Calculated properties

compound & space group & system & theory & result \\
\hline
La2CoSb4 & P-4m2 & (112) surface & r2SCAN & surface energy 0.8 J m-2 \\
SrAu$_{2}$O$_{4}$ & I4$_{1}$/a, #88 & - & r2SCAN & ε(0) 10 \\